First-principles data

DFT-r2SCAN run on a-InGaZnO₄ at a low density of 4.75 g/cm³, O atom (neighbours Zn at 1.90 Å (which has 4 O), Zn at 1.91 Å (3 O), In at 2.03 Å (6 O); 2.78 Å from the defect) at interstitial H (charge -1; as H on metal; nearest metals Zn at 1.7 Å, In at 1.9 Å, In at 3.4 Å, Zn at 3.5 Å and Ga at 3.5 Å) (remark: not checked against measurements; a learned potential made the glass; usually not the lowest form at this charge; includes a lasting rearrangement of the glass; without the cell's charged background, about 0.2 eV higher per unit of positive charge; with the core hole its sign may differ) finished: O 1s binding energy shift in the initial-state approximation, relative to the O mean in the pristine film = -1.19 eV, O 1s binding energy shift without final-state effects, relative to the same atom in the absence of the defect = -0.43 eV